{"compound": "HfPt₂Zn", "space_group": "I4/mmm, tetragonal", "method": "DFT (r2SCAN)", "nearest neighbours (Hf–Pt) [Å]": 2.80, "nearest neighbours (Pt–Zn) [Å]": 2.80}
{"compound": "Y₂Rh₂Cu", "space_group": "C2/c, monoclinic", "method": "DFT (r2SCAN)", "nearest neighbours (Rh–Cu) [Å]": 2.54, "nearest neighbours (Y–Rh) [Å]": 2.83}
{"compound": "TaMoB₃", "space_group": "Cmcm, orthorhombic", "method": "DFT (r2SCAN)", "nearest neighbours (B–B) [Å]": 1.79, "nearest neighbours (Mo–B) [Å]": 2.27, "nearest neighbours (Ta–B) [Å]": 2.41}
{"compound": "NaLiAg₂Cl₆", "space_group": "C2/c, monoclinic", "method": "r2SCAN+rVV10", "nearest neighbours (Ag–Cl) [Å]": 2.36, "nearest neighbours (Li–Cl) [Å]": 2.39, "nearest neighbours (Na–Cl) [Å]": 2.63}
{"compound": "CaPb₃S₄", "space_group": "Cmmm, orthorhombic", "method": "r2SCAN+rVV10", "nearest neighbours (Ca–S) [Å]": 2.87, "nearest neighbours (Pb–S) [Å]": 2.94}
{"compound": "C₁₁H₁₃Cl₂N₃O₈", "space_group": "P2₁, monoclinic", "method": "r2SCAN+rVV10", "nearest neighbours (H–N) [Å]": 1.02, "nearest neighbours (C–H) [Å]": 1.08, "nearest neighbours (C–N) [Å]": 1.34, "nearest neighbours (C–C) [Å]": 1.36, "nearest neighbours (O–Cl) [Å]": 1.44}
{"compound": "La₃ZnGa", "space_group": "Fmmm, orthorhombic", "method": "DFT (r2SCAN)", "nearest neighbours (Zn–Zn) [Å]": 2.51, "nearest neighbours (La–Ga) [Å]": 3.14, "nearest neighbours (La–La) [Å]": 3.20}
{"compound": "CaTiVO₅", "space_group": "C2/c, monoclinic", "method": "r2SCAN+U", "nearest neighbours (V–O) [Å]": 1.77, "nearest neighbours (Ti–O) [Å]": 1.89, "nearest neighbours (Ca–O) [Å]": 2.31}
{"compound": "Sr2RhSbO6", "space_group": "P21/c", "method": "DFT (r2SCAN)", "nearest neighbours (Sb–O) [Å]": 1.99, "nearest neighbours (Rh–O) [Å]": 2.06, "nearest neighbours (Sr–O) [Å]": 2.47}
{"compound": "RbAsTe₂", "space_group": "P1, triclinic", "method": "r2SCAN+rVV10", "nearest neighbours (As–Te) [Å]": 2.56, "nearest neighbours (Rb–As) [Å]": 3.74}
{"compound": "CsSnSb", "space_group": "P6₃mc, hexagonal", "method": "r2SCAN+rVV10", "nearest neighbours (Sn–Sb) [Å]": 2.92, "nearest neighbours (Cs–Sb) [Å]": 3.77}
{"compound": "KRe₇O₁₇(PO₄)₂", "space_group": "Cm, monoclinic", "method": "DFT (r2SCAN)", "nearest neighbours (P–O) [Å]": 1.52, "nearest neighbours (Re–O) [Å]": 1.80, "nearest neighbours (K–O) [Å]": 2.60}
{"compound": "C6H15Cl3N3Sc", "space_group": "P21/m", "method": "r2SCAN+rVV10", "nearest neighbours (H–C) [Å]": 1.09, "nearest neighbours (N–C) [Å]": 1.46, "nearest neighbours (N–Sc) [Å]": 2.33, "nearest neighbours (Sc–Cl) [Å]": 2.38}
{"compound": "Nb2FePd9", "space_group": "P4/mmm", "method": "DFT (r2SCAN)", "nearest neighbours (Nb–Pd) [Å]": 2.69, "nearest neighbours (Pd–Pd) [Å]": 2.75, "nearest neighbours (Fe–Pd) [Å]": 2.77}
{"compound": "BaEuH₂I₂", "space_group": "P4mm, tetragonal", "method": "r2SCAN+rVV10", "nearest neighbours (Eu–H) [Å]": 2.56, "nearest neighbours (Ba–H) [Å]": 2.65, "nearest neighbours (H–I) [Å]": 3.35, "nearest neighbours (Ba–I) [Å]": 3.49}
{"compound": "SrGa₂Te₄", "space_group": "I4/m, tetragonal", "method": "r2SCAN+rVV10", "nearest neighbours (Ga–Te) [Å]": 2.64, "nearest neighbours (Sr–Te) [Å]": 3.34}
{"compound": "Pd₂Pt₃Ge₂", "space_group": "C2/m, monoclinic", "method": "DFT (r2SCAN)", "nearest neighbours (Pt–Ge) [Å]": 2.51, "nearest neighbours (Pd–Ge) [Å]": 2.54}
{"compound": "CsLiNpBr₅", "space_group": "P-1, triclinic", "method": "r2SCAN+rVV10", "nearest neighbours (Li–Br) [Å]": 2.49, "nearest neighbours (Np–Br) [Å]": 2.84, "nearest neighbours (Cs–Br) [Å]": 3.66}
{"compound": "TiNi₄Pd", "space_group": "F-43m, cubic", "method": "DFT (r2SCAN)", "nearest neighbours (Ni–Ni) [Å]": 2.33, "nearest neighbours (Ni–Pd) [Å]": 2.74, "nearest neighbours (Ti–Ni) [Å]": 2.74}
{"compound": "TaNb₃Te₈", "space_group": "P-6m2, hexagonal", "method": "r2SCAN+rVV10", "nearest neighbours (Nb–Te) [Å]": 2.80, "nearest neighbours (Ta–Te) [Å]": 2.80}
{"compound": "NpBr6Cl", "space_group": "C2/m", "method": "r2SCAN+rVV10", "nearest neighbours (Br–Br) [Å]": 2.32, "nearest neighbours (Np–Br) [Å]": 2.62, "nearest neighbours (Np–Cl) [Å]": 2.66}
{"compound": "Ca₂Au₃In₆", "space_group": "P-62m, hexagonal", "method": "DFT (r2SCAN)", "nearest neighbours (Au–In) [Å]": 2.65, "nearest neighbours (Ca–Au) [Å]": 3.46}
{"compound": "CaY12Co6", "space_group": "Im-3", "method": "DFT (r2SCAN)", "nearest neighbours (Co–Co) [Å]": 2.18, "nearest neighbours (Y–Co) [Å]": 2.70, "nearest neighbours (Ca–Y) [Å]": 3.65}
{"compound": "Tl₂YP₂S₇", "space_group": "C2/c, monoclinic", "method": "r2SCAN+rVV10", "nearest neighbours (P–S) [Å]": 2.00, "nearest neighbours (Y–S) [Å]": 2.77, "nearest neighbours (Tl–S) [Å]": 3.09}
{"compound": "Sr₂NiCu₃Ge₄", "space_group": "P-4m2, tetragonal", "method": "DFT (r2SCAN)", "nearest neighbours (Cu–Ge) [Å]": 2.43, "nearest neighbours (Ni–Ge) [Å]": 2.43, "nearest neighbours (Sr–Cu) [Å]": 3.24}
{"compound": "CeNi2F8", "space_group": "C2/m", "method": "r2SCAN+U", "nearest neighbours (Ni–F) [Å]": 2.04, "nearest neighbours (Ce–F) [Å]": 2.25}
{"compound": "Li₄AuI₅", "space_group": "R3m, rhombohedral", "method": "r2SCAN+rVV10", "nearest neighbours (Li–I) [Å]": 2.74, "nearest neighbours (Au–I) [Å]": 2.77}
{"compound": "Ca₂FeN₂", "space_group": "C2/m, monoclinic", "method": "DFT (r2SCAN)", "nearest neighbours (Fe–N) [Å]": 1.87, "nearest neighbours (Ca–N) [Å]": 2.32}
{"compound": "C₇H₆ClNO", "space_group": "P2₁/c, monoclinic", "method": "r2SCAN+rVV10", "nearest neighbours (H–O) [Å]": 0.99, "nearest neighbours (C–H) [Å]": 1.08, "nearest neighbours (C–N) [Å]": 1.28, "nearest neighbours (C–C) [Å]": 1.38, "nearest neighbours (C–Cl) [Å]": 1.74}
{"compound": "CoInAl₄", "space_group": "Pmma, orthorhombic", "method": "DFT (r2SCAN)", "nearest neighbours (Co–Al) [Å]": 2.35, "nearest neighbours (Co–In) [Å]": 2.57}
{"compound": "Cu6VWSe8", "space_group": "F-43m", "method": "DFT (r2SCAN)", "nearest neighbours (V–Se) [Å]": 2.39, "nearest neighbours (W–Se) [Å]": 2.39, "nearest neighbours (Cu–Se) [Å]": 2.41}
{"compound": "CsRb₂InAs₂", "space_group": "Ibam, orthorhombic", "method": "r2SCAN+rVV10", "nearest neighbours (In–As) [Å]": 2.73, "nearest neighbours (Rb–As) [Å]": 3.43, "nearest neighbours (Cs–Cs) [Å]": 3.58}